Simulation summary

According to HISS, intermetallic Au5Sn [R32, #155] has a mean density of states in a window of roughly ±0.4 eV centred on E_F of 0.215 states/eV per atom.